1. Pt$_{3}$S$_{2}$Se$_{4}$ [Cm, No. 8]: PBE+D3(BJ) E − E(C2/m order, 50% unlike pairs) -0.798 meV atom⁻¹
2. MgZn$_{2}$O$_{3}$ [P-3m1, No. 164]: PBE+D3(BJ) (remark: doubtful: it includes the strain energy of another functional's geometry) E − E(C2/m order, 50% unlike pairs) 1.849 meV atom⁻¹
3. Mg$_{2}$ZnO$_{3}$ [C2/m, No. 12]: PBE+D3(BJ) (remark: doubtful: it includes the strain energy of another functional's geometry) E − E(C2/m order, 50% unlike pairs) 3.955 meV atom⁻¹
4. YSc$_{2}$N$_{3}$ [P-3m1, No. 164]: PET-OMAD-S+D3(BJ) (machine-learned potential) E − E(C2/m order, 50% unlike pairs) -12.92 meV atom⁻¹
5. Ta$_{2}$Nb$_{4}$C$_{3}$ [C2/m, No. 12], ordered C2/m structure with 39% unlike-atom pairs: WC (remark: doubtful: it includes the strain energy of another functional's geometry) E − E(C2/m order, 50% unlike pairs) 0.114 meV atom⁻¹
6. TaNbAl$_{6}$ [C2/m, No. 12], ordered C2/m structure with 83% unlike-atom pairs: PBE (remark: doubtful: it includes the strain energy of another functional's geometry) E − E(C2/m order, 50% unlike pairs) -0.174 meV atom⁻¹